La on Hf's site next to Zr on Hf's site in monoclinic HfO2 (P21/c) (charge +1, spin 1, about C1 symmetry) was studied in HSE06, where its total net spin on hafnium atoms equals -0.04 electrons, its total net spin on lanthanum atoms equals 0.04 electrons, its total net spin on oxygen atoms equals 2.03 electrons and its total net spin on zirconium atoms equals -0.03 electrons.